DFT results

compound; symmetry; method; K0 [GPa]
Ba2SeH2; No. 164; GGA-PBEsol; 34